First-principles data

According to DFT (LDA), Hf2MoWO10 in Cm (remark: doubtful: the average over energy may be far from the value at the Fermi level itself, and can even change the other way) has a near-Fermi-level density of states (DOS, window half-width ≈ 0.4 eV) of 0.024 states/eV per atom.
According to WC, HfZr2N3(10-10) in No. 164 (film thickness 11.2 Å) has a work function φ of 3.33 eV.
At the PET-MAD-S 1.6 (machine-learned potential) level, CaHgF4(100) in No. 65 (film thickness 10.9 Å) shows an E_surf of 0.40 J/m2.
According to HSEsol, a Ga_Zn center (site 3 of 3) in ordered Mg0.5Zn0.5O in No. 156 (dopant: Ga, 16.7%) (remark: doubtful) has a total magnetization of the cell of 0.212 μ_B and a largest local magnetic moment (spin contribution) of 0.081 μ_B.